Simulation summary

Formula & Symmetry & Method & Static permittivity & observed \\
\hline
K4Sr2Sb2O & I4/mmm, #139 & r2SCAN & 19.8 & - \\
Li2ZnGe & F-43m, #216 & r2SCAN & 31.8 & - \\
Na5Hf2F13 & C2/m, #12 & r2SCAN & 6.4 & - \\
La3ScO6 & P21/c & HSE06 & 42.2 & - \\
LaZnPO & P4/nmm & r2SCAN & 24.0 & - \\
LaBeB3O7 & Pc & PBEsol & 15.1 & - \\
HgZn(SeCN)4 & I-4, #82 & r2SCAN & 5.3 & - \\
BaTiGe3O9 & P-6c2, #188 & r2SCAN & 12.7 & - \\
YSeF & Cmcm, #63 & r²SCAN+D4 & 13.7 & - \\
Tl2HgSnSe4 & I-42m, #121 & r²SCAN+rVV10 & 26.7 & - \\
Na4BN2(N3) & P2/m & r2SCAN & 7.1 & - \\
α-quartz SiO2 & P3221, #154 & r2SCAN & 4.5 & static permittivity 4.5 (hexagonal, at 1 MHz) \\
NaSrBrCl2 & P63mc, #186 & r2SCAN & 7.2 & - \\
SnBrF & Aem2, #39 & r²SCAN+rVV10 & 35.4 & - \\
AgC4N3 & R-3c, #167 & r2SCAN & 5.6 & - \\
ScSn2TaO6 & R3m, #160 & r2SCAN & 31.0 & - \\